Simulation summary

Compound; Space group; System; Theory; Minimum optical phonon frequency ω_min at the Γ point (imaginary modes negative) [cm-1]
FeSi2; P4/mmm; +2% uniaxial strain along [001], other dimensions held; HSEsol; 231.8